First-principles data

formula & symmetry & method & remark & result \\
\hline
Ba2HgTe2F2 & P-4m2, No. 115 & r²SCAN+rVV10 & - & mean net atomic charge of Ba from Bader analysis 1.57 e; mean net atomic charge of Hg from Bader analysis 0.11 e; mean net atomic charge of Te from Bader analysis -0.76 e; mean net atomic charge of F from Bader analysis -0.86 e \\
intermetallic La2Pd3Al2 & Cmcm, No. 63 & r²SCAN & - & DOS at EF 0.52 per eV per atom \\
CaBiIrO6 & P-31c & r²SCAN & - & average volume per atom 13 Å³/atom \\
Na3Mn2PuO6 (sodium manganese plutonium oxide) & C2/m, No. 12 & r²SCAN+U & - & Mn spin moment magnitude (with SOC) 4.24 Bohr magnetons; Pu spin moment magnitude (with SOC) 2.57 Bohr magnetons \\
RbLa2CuSe3S & Cmcm, No. 63 & r²SCAN+rVV10 & - & modulus of the lanthanum nuclear quadrupole coupling e²Qq/h 8.59 MHz; highest zero-field quadrupole resonance frequency of the La nuclei 1.69 MHz; electric field gradient Vzz at Cu -2.17 ×10²¹ V/m²; Cu-site field-gradient asymmetry parameter 0.77; modulus of the copper nuclear quadrupole coupling e²Qq/h 11.6 MHz; highest zero-field quadrupole resonance frequency of the Cu nuclei 6.33 MHz \\
Ti3GaN (titanium gallium nitride) & P4/mbm, No. 127 & r²SCAN & - & interband ε2 at 3 eV 13; interband ε2 at 5 eV 8.0 \\
AgNi(SO4)2 & P-1, No. 2 & r²SCAN+U & - & ΔE to next VB (same spin) 0.00 eV \\
pyrite CuS2 & - & r²SCAN+rVV10 & - & unscreened Drude plasma energy 4.42 eV; lowest volume plasmon energy Ep 1.90 eV; width of the transparent window on the high-energy side of the plasmon 0.00 eV; fraction of incident sunlight absorbed by an opaque specimen 53 %; daylight transmission at 10 nm thickness 85 %; ⟨ε2^inter⟩ (800–2500 nm) 8.8 \\
Ag2PdIrF8 (silver palladium iridium fluoride) & P-1, No. 2 & r²SCAN & - & dNN(Ir–F) 1.93 angstrom; dNN(Pd–F) 1.96 angstrom; dNN(Ag–F) 2.32 angstrom \\
Ca2NiAl4Sn2 & I4/mmm & r²SCAN & - & formation enthalpy -0.5 eV atom⁻¹ \\
intermetallic ScInGa2 & P4/mmm, No. 123 & r²SCAN & - & elastic constant C11 122 GPa; elastic constant C12 53.1 GPa; elastic constant C13 46.5 GPa; elastic constant C33 147 GPa; elastic constant C44 26.5 GPa; elastic constant C66 33.8 GPa \\
intermetallic SrCa2 & I4/mmm, No. 139 & r²SCAN & - & average volume per atom 47 Å³/atom \\
Sr2FeAl3O8 (strontium iron aluminum oxide) & P21, No. 4 & r²SCAN+U shifted to the HSE06 gap & - & 589 nm refractive index for polarization 15° off the c-axis 1.70; refractive index nb at 589 nm 1.71; refractive index for 589 nm light polarised at an angle of 19° to the a-axis 1.72 \\
intermetallic ZrAuIn2 & P4/mmm, No. 123 & r²SCAN & - & Zr 4d projected DOS at the Fermi level (states/eV per Zr atom) 1.01; Au 5d projected DOS at the Fermi level (states/eV per Au atom) 0.11; In 5s projected DOS at the Fermi level (states/eV per In atom) 0.017; In 5p projected DOS at the Fermi level (states/eV per In atom) 0.16 \\
Mg2SeS & P3m1 & r²SCAN & - & number of 4p electrons per selenium atom in filled states 5.4; normalized first moment of the occupied Se 4p projected density of states about the VBM -1.28 eV; number of 3p electrons per sulfur atom in filled states 5.5; normalized first moment of the occupied S 3p projected density of states about the VBM -1.75 eV \\
ordered Ba2.5Sr0.5Ga2 & C2/m, No. 12 & r²SCAN & metallic, and in good metals electrons carry most of the heat & K/μ 1.29; longitudinal acoustic velocity 2.27 km/s; S-wave velocity VS 1.40 km/s; Debye sound velocity vD 1.55 km/s; ΘD 131 K; lower limit of lattice thermal conductivity 0.23 W/m·K \\
KMnF4 & P21/c & r²SCAN+U & - & hole effective density of states (Nv) at 300 K 2.3e+20 cm⁻³; ΔE to next VB (same spin) 0.47 eV; energy offset to the valence-band maximum of the other spin channel 2.32 eV \\
intermetallic Nb3WMo4 & P4/mmm, No. 123 & r²SCAN & - & dNN(W–Mo) 2.75 angstrom; dNN(Nb–Mo) 2.77 angstrom \\
VCrB2 (vanadium chromium boride) & Amm2, No. 38 & r²SCAN & - & ρλ along the worst axis 11.0 ×10⁻¹⁶ Ω m² \\
Au5Sb & Cmmm & r²SCAN & - & average atomic basin volume of gold from Bader analysis 18.7 Å^3; average atomic basin volume of antimony from Bader analysis 19.0 Å^3 \\
intermetallic Ca2AgGa12 & P4/nbm, No. 125 & r²SCAN & - & average volume per atom 20 Å³/atom \\
intermetallic Co6Ni3Ir & P21/m, No. 11 & r²SCAN & - & μ_Ir 0.78 Bohr magnetons \\
Cs2Er2US6 (cesium erbium uranium sulfide) & C2/m, No. 12 & r²SCAN+rVV10 & - & electric field gradient Vzz at Cs -13.7 ×10²¹ V/m²; Cs-site field-gradient asymmetry parameter 0.02; modulus of the cesium nuclear quadrupole coupling e²Qq/h 1.14 MHz; highest zero-field quadrupole resonance frequency of the Cs nuclei 0.243 MHz \\
intermetallic Ta5WMo6 & Immm, No. 71 & r²SCAN & - & computed Eg^SOC 0.00 eV \\